{"formula": "aqueous-phase Ti–N bond scission by F⁻ in the model cluster TiF3-NH2 for the oxidised surface of titanium nitride", "case": "3 further explicit waters, etchant at 1 mol/L, a path on which the metal first binds the new group", "xc": "PBE0-D3(BJ)/SMD//B3LYP-D4", "remark": "this method missed its lab check; the change with temperature is unreliable; the metal has fewer neighbors than in many solids, so may react far more easily than its film; the metal may hold too few waters; ωB97M-V's barriers on metals are below measured ones", "log10 of the Eyring rate per bond in s⁻¹ (80 °C, 1 mol/L of etchant)": 7.7}
{"formula": "Si(GeH3)2(OH)-H + H2O (aqueous Si-H cleavage, SiGe cluster model)", "case": "3 further explicit waters, in pure water, associative path", "xc": "ωB97M-V/SMD//B3LYP-D4", "remark": "this method missed its lab check", "Gibbs energy barrier at 25 °C (largest rise from the reactants or any minimum reached first) [kJ/mol]": 103.0, "log10 of the Eyring rate per bond in s⁻¹ (25 °C, in pure water)": -5.3}
{"formula": "Mo(110) with half a monolayer of O adsorbed at three-fold hollows in a (2×1) pattern", "case": "C atom (bonded to 2 F and C, and to Mo of the surface; one of 2 alike) of intact adsorbed hexafluorobutadiene, coverage 0.89 per nm²", "xc": "r²SCAN on r²SCAN+rVV10 geometries", "remark": "a bond of the surface opens", "Bader charge of C (ground state) [e]": 0.81, "Bader charge of C (with the core hole, counting its charge) [e]": 0.11, "adsorbate's gain of Bader electrons with the core hole (which overstates the charge transfer)": 0.69, "range of the initial-state C 1s shifts over the like atoms (highest less lowest) [eV]": 0.14}
{"formula": "α-cristobalite SiO2(101) slab with single (Q3) silanols at a coverage of 4.9 nm⁻²", "case": "Cl atom (bonded to Zn; accepting an H bond from O; one of 2 alike) of intact adsorbed ZnCl2, coverage 0.61 per nm²", "xc": "PBEsol ΔSCF on r²SCAN+rVV10 geometries", "remark": "its lab check passed, but had no case like this", "core-level Cl 2p3/2 binding energy (from the vacuum level of the adsorbate-free surface, calibrated to one measured line) [eV]": 204.40}
{"formula": "the reaction CH3CH(CH2)O* → CH3CH(CH)O* + H* on Si/Ti-terminated C54-TiSi2(131) (axes a < b < c)", "xc": "rev-vdW-DF2", "remark": "not checked against measurements", "reaction energy (each species adsorbed separately) [eV]": 0.40}
{"formula": "AlSb", "sg": "F-43m", "case": "N on Sb's site at the intrinsic stacking fault on (111), charge 0", "xc": "r²SCAN (VASP)", "remark": "not checked against measurements", "segregation energy (on the site nearest the fault plane, negative if bound) [eV]": 0.022, "segregation energy (on the lowest site near the fault, negative if bound) [eV]": 0.015, "change in the fault energy per 1% of sites (of the Sb sites, estimated for a dilute random solution) [mJ/m²]": -1.2}
{"formula": "a shorted capacitor of tetragonal (P4mm) PbTiO3 (001) between Pt(001) electrodes", "case": "17 cation planes thick, ending in PbO, fcc Pt strained to fit the film, abrupt single-domain model, with La in place of all the outermost cations at its top interface, polarized away from the top interface, planes counted from the interface that the polarization points away from", "xc": "r²SCAN+rVV10", "remark": "not checked against measurements", "out-of-plane polar cation-anion offset in cation plane 1 [Å]": 0.22, "out-of-plane polar cation-anion offset in cation plane 2 [Å]": 0.29, "out-of-plane polar cation-anion offset in cation plane 3 [Å]": 0.43, "out-of-plane polar cation-anion offset in cation plane 4 [Å]": 0.30, "out-of-plane polar cation-anion offset in cation plane 5 [Å]": 0.41, "out-of-plane polar cation-anion offset in cation plane 6 [Å]": 0.30}
{"formula": "P-4m2 phase of Si3Ge with antimony substituted for 6.25% of its germanium atoms (7.5×10²⁰ dopants per cm³)", "case": "ordered alloy, periodic array of neutral dopants, at the undoped r2SCAN lattice, no spin-orbit coupling", "xc": "HSE06 on r²SCAN geometries", "remark": "not checked against measurements", "energy of the conduction valley at 0.33 of the way from Γ to Z relative to the band edge (undoped host) [eV]": 0.179, "change on doping in the energy of the conduction valley at 0.33 of the way from Γ to Z relative to the band edge [eV]": 0.063}
{"formula": "bare TiN(100) surface", "case": "C atom (in C9H17HfN2; bonded to H, 2 C and Hf; one of 5 alike) of the adsorbed product of the step HfCp(NMe2)3 → Hf(C5H5)(NMe2)2* + NMe2*, coverage 0.86 per nm²", "xc": "r²SCAN on r²SCAN+rVV10 geometries", "remark": "the program warned about the relaxation's electronic state; the product may have lower forms", "Bader charge of C (ground state) [e]": -0.23, "Bader charge of C (with the core hole, counting its charge) [e]": -1.32, "adsorbate's gain of Bader electrons with the core hole (which overstates the charge transfer)": 0.88, "range of the initial-state C 1s shifts over the like atoms (highest less lowest) [eV]": 0.09}
{"formula": "fourth intermediate in the aqueous cleavage of the Si-N bond of Si(NHSiH3)2F-NHSiH3 (a cluster model of silicon nitride) by water (helped by H2SO4)", "case": "3 further explicit waters, etchant at 1 mol/L, its parts already together, associative path; at this point: adduct", "xc": "B3LYP-D4/C-PCM", "Si-N distance (bond to the leaving group) [Å]": 2.000}
{"formula": "Al(C2H5)Cl2 adsorbate on the Al/Sc-terminated Al3Sc(111) facet", "xc": "detailed balance with unit sticking on rev-vdW-DF2", "remark": "this method missed its lab check on binding energies", "log10 of the desorption rate constant in s⁻¹ (200 °C)": -1.4, "log10 of the desorption rate constant in s⁻¹ (300 °C)": 1.8, "log10 of the desorption rate constant in s⁻¹ (400 °C)": 4.1}
{"formula": "Li⁻ + O2CH dissociation channel of gaseous Li(O2CH)⁻", "xc": "ωB97M-V//ωB97X-D3(BJ)", "remark": "not checked against measurements; more diffuse functions might bind the anion more", "dissociation energy at 0 K [eV]": 4.96}
{"formula": "gaseous In(MeCp)Me⁺", "case": "singlet, cation of: methyl(methylcyclopentadienyl)indium", "xc": "ωB97X-D3(BJ)", "Hirshfeld charge on the In atom [e]": 0.72, "Hirshfeld charge on the methylcyclopentadienyl ligand [e]": 0.23, "Hirshfeld charge on the methyl ligand [e]": 0.05}
{"formula": "amorphous Al2O3 surface bearing 7.2 OH groups per nm²", "case": "reaction MoCl5 → MoCl4* + Cl* at a full inhibitor layer of butylphosphonic acid (bound by BuPO3H2 + OH* → PC4H10O3* + H2O; 5.4 per nm²), 1.11 nm² cell", "xc": "rev-vdW-DF2//r²SCAN+rVV10", "remark": "not checked against measurements; from a constrained structure, not a true saddle; one patch of a glass that a learned potential made; the reference layer relaxed to a lower form; the slab has a lower form", "transition-state energy (relative to the separated reactants) [eV]": 9.24, "activation barrier (from the adsorbed state) [eV]": 9.70, "shift of the transition-state energy by the inhibitor (inhibited less uninhibited surface, each at its best site) [eV]": 10.65}
{"formula": "the gas-phase reaction CrO2(NEt2)2 → CrO2(NEt2) + NEt2", "xc": "CCSD(T)//PBE0-D3(BJ)", "remark": "not checked against measurements", "bond dissociation enthalpy at 298 K [kJ/mol]": 254.6}
{"formula": "polar orthorhombic (Pca21) HfO2 with Ba on 3.12% of the cation sites and compensating vacancies on 1.56% of the O sites", "case": "(001) film at 0% biaxial strain, one quasi-random Hf31BaO63 cell, lowest unconstrained path found for polarization reversal in 32 formula units", "xc": "r²SCAN+rVV10", "remark": "not checked against measurements", "switching barrier [meV per formula unit]": 36.6}
{"formula": "fully passivated Ge(100)-2×1 with one OH on each dimer atom along one side of the row and one H on each along the other", "case": "band of the rock of CH3 bonded to N (the higher in wavenumber of 2 such; 3 modes per cell) at the reacting site after the step O-H* + Hf(NEtMe)4 → O-Hf(NEtMe)3* + HNEtMe, 1.3 nm² cell", "xc": "rev-vdW-DF2", "remark": "not checked against measurements; the product may have lower forms", "infrared intensity (per cell, field normal to the surface) [km/mol]": 7.8}
{"formula": "peroxo species hosting self-trapped holes (charge state +2) in amorphous In-Ga-Zn-O (cation composition 5:1:6)", "case": "on atoms within a few Å of an O site at the top of the valence band, originally bonded to Zn at 1.96 Å, Zn at 1.98 Å, Zn at 2.00 Å, In at 2.15 Å", "xc": "HISS", "remark": "a learned potential made the glass; not checked against measurements, and a related check on crystals missed; a single hole may be bound too weakly; one site in one model; includes a lasting rearrangement of the glass; a lower form of another sort isn't counted", "effective correlation energy U [eV]": -1.38}
{"formula": "amorphous InGaZnO4 of low density (5.24 g/cm³)", "case": "O atom (bonded to 2 Ga and 1 Zn; 3.86 Å from the defect) at an O vacancy (charge +2; the missing O was bonded to 1 In, 1 Ga and 1 Zn; nearest metals In at 2.6 Å, Zn at 2.9 Å and Zn at 3.4 Å)", "xc": "HSE06 on r²SCAN geometries", "remark": "such values missed their lab check; a learned potential made the glass; includes a lasting rearrangement of the glass", "quadrupole coupling C_Q of ¹⁷O [MHz]": 5.44}
{"formula": "gaseous PdF2⁺", "case": "quartet, cation of: palladium difluoride", "xc": "ωB97X-D3(BJ)", "remark": "a ground state's spin is unsure", "zero-point energy [eV]": 0.104}
{"formula": "gaseous GaMe3", "case": "name: trimethylgallium (TMGa)", "xc": "B2GP-PLYP-D3(BJ)//ωB97X-D3(BJ)", "vertical ionization energy [eV]": 9.54}
{"formula": "4-monolayer-thick MoSe2 film stacked AbA/BcB/CbC/BaB from bottom to top", "case": "sites lettered from the bottom, anions in capitals", "xc": "HSE06 on r²SCAN+rVV10 geometries", "remark": "not checked against measurements", "share of the conduction band minimum on layer 1 from the bottom [%]": 18, "share of the conduction band minimum on layer 2 from the bottom [%]": 38, "share of the conduction band minimum on layer 3 from the bottom [%]": 34, "share of the conduction band minimum on layer 4 from the bottom [%]": 9}
{"formula": "clean Si(001)-(2×1) surface, ε_xx = ε_yy = +1.5%", "case": "reaction SiH4(g) → SiH3* + H* (dissociative adsorption) at the two atoms of one dimer (bare Si and bare Si), 2.44 nm² cell", "xc": "transition-state theory on rev-vdW-DF2//r²SCAN+rVV10", "remark": "r2SCAN+rVV10 missed its lab check on barriers", "log10 of the rate of crossing the barrier in s⁻¹ (from the gas at 1 Torr, per free site, 400 °C)": 3.1, "log10 of the rate of crossing the barrier in s⁻¹ (from the gas at 1 Torr, per free site, 600 °C)": 3.1, "log10 of the rate of crossing the barrier in s⁻¹ (from the gas at 1 Torr, per free site, 800 °C)": 3.1, "log10 of the rate of crossing the barrier in s⁻¹ (from the gas at 1 Torr, per free site, 1000 °C)": 3.2, "log10 of the rate constant of crossing the barrier in s⁻¹ (from the adsorbed state, 400 °C)": 10.2, "log10 of the rate constant of crossing the barrier in s⁻¹ (from the adsorbed state, 600 °C)": 10.6}
{"formula": "MeCpH adsorbed on Pt(111)", "case": "MeCpH: 1-methylcyclopentadiene", "xc": "optB88-vdW//rev-vdW-DF2", "remark": "the same calculation in rev-vdW-DF2 missed its lab check", "adsorption energy (negative if bound) [eV]": -2.32, "formation energy (against CH4(g) and H2(g)) [eV]": 4.13}
{"formula": "tetragonal rutile SnO2", "case": "Ru in an interstitial position", "xc": "DD-RSH-CAM", "remark": "a lower state may be missing; this method missed its lab check on levels", "emission width at 300 K (electron capture at charge +4) [eV]": 0.62}
{"formula": "clean ruthenium (0001) surface", "case": "reaction Ru(chd)(CO)3 → Ru(chd)(CO)3* (between the inhibitors; Ru(chd)(CO)3 = tricarbonyl(1,3-cyclohexadiene)ruthenium) at a full inhibitor layer of ethanol (bound by EtOH → C2H5O* + ½ H2; 5.7 per nm²), less one molecule per cell,, 1.57 nm² cell", "xc": "optB88-vdW//r²SCAN+rVV10", "remark": "not checked against measurements; the top may be a constrained point on the way into the layer", "transition-state energy (relative to the separated reactants) [eV]": 0.40, "activation barrier (from the adsorbed state) [eV]": 1.28}
{"formula": "bare (-111) surface of monoclinic HfO2", "case": "surface Hf atom (bonded to 7 O, and to F of the adsorbate; 1.5 Å below the adsorbate-free surface's top heavy atom) beside reacted F2 (split into 2 × F (on Hf)), coverage 0.76 per nm²", "xc": "r²SCAN+rVV10", "remark": "other products may be lower", "shortest bond length Hf-O [Å]": 1.98, "longest bond length Hf-O [Å]": 2.32, "bond length Hf-F (to the adsorbate) [Å]": 2.67}
{"formula": "organosilicate glass (SiCOH) with CH2 as a quarter of its bridges (modelled as Si32C16O48H32)", "case": "reaction Si-O + H2 → Si-H + H-O of one molecule with one Si-O bond, at one 1.63 Å bond picked as typical, with the attacked Si bonded to 4 O, and the leaving O to 2 Si at an angle of 128° to the bond, at the transition state", "xc": "r²SCAN+rVV10", "remark": "the glass is a bond-switching model", "Bader charge of the attacked Si [e]": 3.21, "Bader charge of the leaving O [e]": -1.53, "Bader charge of the molecule's attacking H [e]": -0.52, "Bader charge of the transferred H [e]": 0.46}
{"formula": "TiAlN2", "sg": "I41/amd", "case": "Si on N's site, an ordered alloy", "xc": "RPBE on r²SCAN geometries", "remark": "not checked against measurements", "solution energy (against bulk Si and N2) [eV]": 7.35}
{"formula": "LaNi2Sn2", "sg": "I4/mmm", "case": "r2SCAN structure", "xc": "r²SCAN + Boltzmann transport with a constant mean free path", "remark": "this method missed its lab check", "apparent carrier density from the size of the mean Hall coefficient at 295 K [×10²² cm⁻³]": 3.72, "Hall mobility at 295 K per nm of mean free path [cm²/(V s)]": 1.36}
{"formula": "a-Si3N4 with an areal density of 4.3 per nm² for NH2 and 4.3 per nm² for NH", "case": "reaction [C2H3O2]* + MoF6 → F* + [C2H3O2]MoF5 at a full inhibitor layer of acetic acid (bound by AcOH + NH2* → C2H3O2* + NH3; 4.3 per nm²), 1.16 nm² cell", "xc": "optB88-vdW//r²SCAN+rVV10", "remark": "not checked against measurements; from a constrained structure, not a true saddle; its edge-sharing tetrahedra may be unusually reactive; one patch of a glass that a learned potential made; the slab has a lower form", "transition-state energy (relative to the separated reactants) [eV]": 0.56, "activation barrier (from the adsorbed state) [eV]": 1.26}
{"formula": "heavily B-doped 4H-SiC (P6_3mc) with 2.08% substitution on the C sublattice (1.0×10²¹ cm⁻³)", "case": "periodic array of neutral dopants, site beside 4 Si (quasi-cubic), at the undoped r2SCAN lattice, site symmetry 3m, no spin-orbit coupling", "xc": "LAK on r²SCAN geometries", "remark": "not checked against measurements; another form is close in energy, and other methods may prefer it", "share of the conduction band edge on B [%]": 0.5, "spin splitting of the conduction band edge (minority minus majority) [eV]": 0.001}